hybrid DFT (HSE06) run on α-aluminium oxide, Si_Al–C_O complex, charge +2, spin 1/2, about C1 symmetry, nucleus: O with 1 Si at 1.78 Å and 3 Al at 1.86 to 2.13 Å, 2.63 Å from the atom with the most spin finished: isotropic ¹⁷O hyperfine constant A_iso = -10.3 MHz, electron–nuclear dipolar coupling constant T for ¹⁷O (A∥ = A_iso + 2T) = -4.48 MHz, integrated spin magnetization in the atom's Voronoi volume = 0.025 electrons, integrated s spin density inside the atomic PAW sphere = 0.001 electrons, Np↑ − Np↓ in the atom's PAW sphere = 0.020 electrons
LAK on r²SCAN geometries run on cubic SrTiO3 (Pm-3m) with Ta on 12.5% of the Ti sites (2.1×10²¹ cm⁻³), periodic array of neutral dopants, at the undoped r2SCAN lattice, no spin-orbit coupling (remark: the same calculation in HSE06 missed its lab check; forms that distort the whole host were lower) finished: computed doping-induced band gap change between the host-like band edges = 0.261 eV
PBE0-D3(BJ)/SMD//B3LYP-D4 run on the aqueous oxidation of the Ge-Si bond of GeH2F-SiH3 (a cluster model of SiGe) by HO2⁻, 3 further explicit waters, etchant at 1 mol/L, multistep oxidation (remark: this method missed its lab check; no saddle was found, so a constrained structure stands in for it) finished: TS3 free energy vs. free reactants (Ge-Si bond rupture, 25 °C) = 12.3 kJ mol⁻¹
DFT (r2SCAN) run on In-Ga-Zn oxide (amorphous, 1:4:1 metal atomic ratio), O atom (neighbours Ga at 1.82 Å (which has 4 O), Ga at 1.87 Å (5 O), Ga at 2.03 Å (5 O); 2.81 Å from the defect) at an O vacancy (charge 0; the missing O was bonded to 1 In and 2 Ga; nearest metals Ga at 1.8 Å, In at 1.8 Å, Ga at 2.6 Å, Ga at 3.3 Å and Ga at 3.3 Å) (remark: not checked against measurements; a learned potential made the glass; with the core hole its sign may differ) finished: initial-state ΔBE(O 1s) vs. the O mean in the defect-free film = -0.41 eV, O 1s binding energy shift in the initial-state approximation, relative to the same atom without the defect = 0.24 eV
r²SCAN on HSE06 geometries run on hafnium orthosilicate (HfSiO4) (I41/amd), N_O–Al_Si complex, charge +1, spin 1/2, about C1 symmetry, nucleus: O with 1 Si at 1.60 Å and 2 Hf at 2.13 to 2.33 Å, 2.49 Å from the atom with the most spin (remark: this charge is never the stable one; in a test radical the isotropic part was over 25% off the all-electron value) finished: isotropic ¹⁷O hyperfine constant A_iso = -12.0 MHz, electron–nuclear dipolar coupling constant T for ¹⁷O (A∥ = A_iso + 2T) = -9.84 MHz
rev-vdW-DF2//r²SCAN+rVV10 run on β-Si3N4(10-10) terminated by 4.5 NH2 and 4.5 NH per nm², after substitution of 3.0 NH2 per nm² by Cl, 1.32 nm² supercell finished: surface-modification-induced change in vacuum level relative to the electrostatic potential at the slab center = 1.03 eV
r²SCAN+rVV10 with HSE06 band edges run on 1T-HfS2 (P-3m1), Mn on Hf's site (remark: a further charge may be stable; this method missed its lab check) finished: maximum stable charge state = 0.00 e, lowest charge state that is stable = -1 e
HISS run on interstitial oxygen near the interface between amorphous HfO2 and the underlying amorphous InGaZnO4, 6.9 Å into the amorphous InGaZnO4 layer from interface #2, charge-0 geometry bonded to 1 In + 1 O + 1 Zn, charge--2 geometry bonded to 1 Ga + 3 Zn (remark: one site in one model; a metastable level in HSE06; includes a wider rearrangement of the stack; the defect moves or rebonds away from this site; not converged with the cell's size; its depth differs with its charge; the same calculation in HSE06 missed its lab check) finished: -1/-2 trap level above the valence band edge of amorphous InGaZnO4 = 1.38 eV
r²SCAN-D4//ωB97X-D3(BJ) run on gaseous Cr(CO)5(OH2), name: aquapentacarbonylchromium (remark: not checked against measurements; the double hybrid and the other functionals disagree) finished: IE_v = 7.90 eV, adiabatic ionisation potential (AIP) = 7.65 eV, E(neutral) − E(anion) with both at the neutral equilibrium geometry = 1.04 eV
DFT (r2SCAN) run on m-hafnium dioxide, In_Hf–F_O complex, charge -2, on the O site with 3 Hf at 2.04 to 2.14 Å, atom: F with 3 Hf at 2.09 to 2.51 Å and 5 O at 2.25 to 2.54 Å, part of the defect finished: ground-state Bader charge of F = -0.82 e
TASK on r²SCAN+rVV10 geometries run on Ta-doped 2H-MoS2 (P63/mmc) with 3.12% of Mo sites substituted (5.8×10²⁰ cm⁻³), layered bulk crystal, periodic neutral dopants, pristine r2SCAN+rVV10 cell, no SOC (remark: the same calculation in HSE06 missed its lab check; the band edge that is followed isn't the host's outermost in this method) finished: computed doping-induced band gap change between the host-like band edges = -0.045 eV
PBEsol on rescaled r²SCAN geometries run on Rh (Fm-3m), cleavage through a sheet of interstitial H in the (111) plane, 31.98 H per nm² or 2 per primitive cell of the plane, neutral cell, cut between atomic planes 2.19 Å apart (remark: not checked against measurements; the guests' form in the crystal is probably only metastable) finished: relaxed cleavage energy (sum over both faces) = 1.157 J m⁻²
rev-vdW-DF2 run on Si3H8* on CO-precovered Si-terminated t-WSi2(112) (9.6 CO per nm²), supercell area of 1.24 nm² (remark: the surface itself rearranges; the layer rearranges into a lower form than its reference; the layer has a lower arrangement that the search missed; the search may have missed a lower arrangement of the layer; may include a further rebuilding of the surface; the layer is metastable) finished: total net Bader charge summed over the adsorbate atoms = 0.06 e, adsorption-induced work function change = -0.09 eV, highest-frequency harmonic mode of the adsorbate = 2165 cm⁻¹
HSE06//r²SCAN+rVV10 run on HF-exposed hydroxylated m-ZrO2(001) (starting surface 7.5 bridging OH/nm², HF uptake 5.6 per nm²), removal of one surface atom as H2O(g), 1.07 nm² supercell (remark: not checked against measurements; a lower structure may exist; a rebuilt layer, which a real surface needn't reach; an upper bound) finished: removal energy at the easiest site found, with any ligands taken from the surface = 0.68 eV
HSE06 ΔSCF on r²SCAN+rVV10 geometries run on clean AlN(10-10), Cl atom (in Cl3Ti; bonded to Ti) of the adsorbed product of the step TiCl4 → TiCl3* + Cl*, surface coverage 1.08 nm⁻² (remark: its lab check passed, but had no case like this; the product may have lower forms) finished: binding energy Eb of the chlorine 2p3/2 level with respect to the vacuum level of the surface without adsorbates (calibrated to one measured line) = 202.94 eV
DFT (r2SCAN) run on NiSi (Pnma), O migration by the interstitial mechanism (remark: not checked against measurements) finished: diffusion barrier along [010] without ZPE correction = 0.52 eV, ZPE-corrected diffusion barrier along [010] = 0.49 eV
RPBE//r²SCAN+rVV10 run on SiO2(101) (α-cristobalite, 4.9 single silanols/nm²), reaction O-Sn(NMe2)3* + H2 → O-SnH(NMe2)2* + HNMe2 (co-reactant's ligand exchange; following O-H* + Sn(NMe2)4 → O-Sn(NMe2)3* + HNMe2; the grafted Sn is bonded to one O of the surface), cell area 1.63 nm² (remark: not checked against measurements) finished: adsorption energy prior to reaction (negative values indicate binding) = 0.08 eV, ΔE from infinitely separated reactants to infinitely separated products = -0.49 eV, reaction energy ΔEr before product desorption, referenced to the separated reactants = 0.02 eV, desorption energy of the gas-phase product = -0.50 eV
HSE06 on r²SCAN geometries run on a-InZnO (In:Zn = 1:2), In atom (bonded to 6 O; 2.71 Å from the defect) at interstitial H (charge -1; as a hydroxyl; nearest metals Zn at 2.2 Å, Zn at 2.2 Å, Zn at 2.6 Å, In at 2.7 Å and In at 2.9 Å) (remark: such values missed their lab check, which had only other elements; a learned potential made the glass; it may ionize in a larger cell; metals trap two of the electrons, and in HSE06 such forms are almost never as stable as charge +1) finished: ¹¹⁵In quadrupolar coupling constant C_Q = 211 MHz
DFT-PBEsol run on rutile TiO2 with 2 Ti replaced by Al and 1 by Mo in a supercell of 16 formula units, lowest-energy config. found, zero-stress cell, s.g. Cm, ideal-rutile axes a ≤ b, monodomain, const. strain, 0 K (remark: the same calculation in r2SCAN+rVV10 missed its lab check; functionals disagree on whether it's polar; the cell is polar, so this may be a frozen ferroelectric's response; undoped rutile TiO2 comes out much too soft) finished: average total (electronic + ionic) dielectric constant = 251, static dielectric constant along a = 221, b-axis static dielectric constant = 221, static εr along c = 313
PBE0-D3(BJ)//ωB97X-D3(BJ) run on post-reactive complex in the gas-phase reaction of Nb(CH3O)5 with HCOOH to give Nb(CH3O)4(HCOO) and CH3OH, in the singlet electronic state (remark: not checked against measurements) finished: enthalpy relative to the separated reactants at 298 K = -105.1 kJ mol⁻¹
r²SCAN+rVV10 on rescaled rev-vdW-DF2 geometries run on subsurface P interstitial in Pd(100), areal phosphorus concentration 1.6 nm⁻², lowest-energy configuration with the atom in the first 2.15 Å below the surface (remark: the same calculation in rev-vdW-DF2 missed its lab check on pure metals; a host atom moved far off its site; metastable, as a structure with a displaced host atom lies lower) finished: absorption energy of P relative to PH3(g) − 3/2 H2(g) (negative = exothermic) = -2.00 eV, E − E(P on surface) = 1.08 eV
hybrid DFT (HSE06) run on interstitial oxygen near the interface between amorphous HfO2 and the underlying amorphous Al2O3, 1.7 Å into amorphous Al2O3 from interface 1, bonded to 2 Al + 1 Hf at charge +2 and to 3 Al at charge -2, EF at the VBM of amorphous HfO2, relative to O2 molecules (remark: one site in one model; its depth differs with its charge; not checked against measurements) finished: ΔEf, charge state -1 = 3.40 eV
PBEsol on HSE06 geometries run on diamond (carbon), Si_C–B_C complex, charge 0, spin 1/2, about C3v symmetry, nucleus: C with 4 C at 1.53 to 1.55 Å, 4.2 Å from the atom with the most spin, mean of 3 alike finished: isotropic HFCC for ¹³C = 4.08 MHz, axial component b of the carbon-13 hyperfine tensor (A∥ = a + 2b) = 2.32 MHz, integrated spin magnetization in the atom's Voronoi volume = 0.015 electrons
harmonic transition-state theory on rev-vdW-DF2 run on the reaction Mo(CH2CHCH2)Cp(CO)2* + O* → Mo(CH2CHCH2)(CO)2* + cyclo[CH(O)CHCHCHCH]* on Mo(110) precovered with 9.1 O per nm², 1.75 nm² cell (remark: this method missed its lab check on clean surfaces' barriers; the layer rearranges into a higher form than its reference, and a lower one may exist; the barrier may be too low, as DFT didn't follow the whole path; only an estimate, as no saddle converged; may be too fast, as any rise to the separated fragments isn't counted) finished: log10 of the site-normalized forward rate constant in s⁻¹ at unit coverages, 200 °C = -24.7, log10 of the site-normalized forward rate constant in s⁻¹ at unit coverages, 300 °C = -17.8, log10 of the site-normalized forward rate constant in s⁻¹ at unit coverages, 400 °C = -13.0
r²SCAN+rVV10 run on MgF2(110), ligand transfer F* + BCl3 → Cl* + BFCl2, which hands Cl to a top Mg atom (originally bonded to 5 F; already with 1 Cl in place of as many F), 1.58 nm² supercell (remark: not checked against measurements; a state may be metastable) finished: reaction energy from the separated reactants to the separated products, in the surface's lowest form found = -0.34 eV
DD-RSH-CAM run on luzonite Ga3AlAs4, Pt_Ga center, atomically ordered alloy finished: nearest-neighbour distance dNN of Pt (neighbour: As), charge -2 = 2.42 Å, platinum displacement from the lattice site in the -2 charge state = 0.00 Å
r²SCAN+rVV10 run on vitreous GeSe2, reaction Se-Se + H2S → Se-SH + H-Se of one molecule with one Se-Se bond, at one 2.36 Å bond picked as typical, with the attacked Se bonded to 1 Se and 1 Ge, and the leaving Se to 1 Ge and 1 Se at an angle of 98° to the bond (remark: barely checked against measurements; a learned potential made the glass; other bonds change too; probably about 0.2 eV too low, to judge by coupled cluster on molecules; the highest of 2 saddles) finished: transition state energy ETS (referenced to the free gas and pristine glass) = 1.69 eV, ΔE‡ relative to the molecule's lowest minimum beside the bond = 1.93 eV
binary-encounter-Bethe (BEB) theory on Hartree-Fock orbitals with an ωB97M-V threshold run on gaseous GeEtCl2, name: dichloro(ethyl)germanium (remark: this method missed its lab check) finished: peak electron-impact total ionization cross section (TICS) = 14.7 Å²
rev-vdW-DF2 run on HfCp(NMe2)3 adsorbed on bare C54-TiSi2(001), undissociated, 0.64 molecules/nm² (remark: not checked against measurements; partly dissociated, with a bond stretched by over 18%; the thin slab distorts; the surface is metastable, as it has a lower form; at best metastable, as a reacted form is lower in r2SCAN+rVV10) finished: adsorbate binding energy Eb (more negative = stronger binding) = -2.13 eV
LAK on r²SCAN geometries run on amorphous In-Ga-Zn oxide (In:Ga:Zn = 5:1:6), O atom (bonded to 2 In, 1 Ga and 1 Zn; to 3 In and 1 Ga without the defect; 2.76 Å from the defect) at an O vacancy holding one H (charge +1; as H on metal; the missing O was bonded to 2 In and 1 Ga; nearest metals Ga at 1.8 Å, In at 2.5 Å, In at 2.5 Å, Zn at 3.2 Å and In at 3.6 Å) (remark: such values missed their lab check; a learned potential made the glass) finished: ¹⁷O quadrupolar coupling constant C_Q = -3.95 MHz
DFT (r2SCAN) run on amorphous In-Zn oxide (In:Zn = 1:3), O atom (bonded to 1 In and 3 Zn; 3.27 Å from the defect) at interstitial H (charge -1; as a hydroxyl; nearest metals Zn at 2.4 Å, Zn at 2.7 Å, Zn at 2.7 Å, In at 2.8 Å and In at 2.9 Å) (remark: such values missed their lab check; a learned potential made the glass; it may ionize in a larger cell; metals trap two of the electrons, and in HSE06 such forms are almost never as stable as charge +1; includes a lasting rearrangement of the glass) finished: ¹⁷O quadrupolar coupling constant C_Q = 2.26 MHz, electric field gradient asymmetry parameter = 0.48
LAK with a full core hole on r²SCAN geometries run on amorphous-phase In2O3, O atom (neighbours In at 2.03 Å (which has 5 O), In at 2.07 Å (6 O), In at 2.17 Å (6 O)), quenched, defect-free, sample ID 7, 1 eV broadening applied, energy calibrant: measured ZnO peak (remark: not checked against measurements; a learned potential made the glass) finished: O K-edge absorption cross section at the 1st of 3 peaks = 0.91 Mb, σ_peak (O K-edge, 2nd of 3 peaks) = 0.72 Mb, O K-edge absorption cross section at the 3rd of 3 peaks = 0.51 Mb